DFT results

KCuTe [P63/mmc], light: sun, lifetime: 1, gap: HSE06, bands: semilocal by a photovoltaic cell's simulation (drift-diffusion, with HSE06's gap and AMSET on r2SCAN's bands) -> solar cell efficiency 19.2 %, open-circuit photovoltage under sunlight 1.02 V, short-circuit current per unit incident power under solar illumination 228 mA/W, FF (solar illumination) 82 %